{"formula": "ZnAlAsSe", "sg": "R3m", "xc": "GGA-PBEsol", "hole mass (harmonic mean over directions) [m_e]": 0.236}
{"formula": "HfZrTiS6", "sg": "Cm, #8", "xc": "r²SCAN+D3(BJ)", "hole mass (harmonic mean over directions) [m_e]": 0.712}
{"formula": "YCuSe2", "sg": "C2/m", "xc": "r²SCAN", "hole mass (harmonic mean over directions) [m_e]": 0.479, "shear modulus (Hill average) [GPa]": 28.56, "Young's modulus (Hill average) [GPa]": 73.25, "Poisson's ratio (Hill average)": 0.283, "longitudinal speed of sound in a polycrystal [km/s]": 4.117}
{"formula": "AgCd2SbSe4", "sg": "Cm, #8", "xc": "r²SCAN", "remark": "doubtful", "hole mass (harmonic mean over directions) [m_e]": 1.924}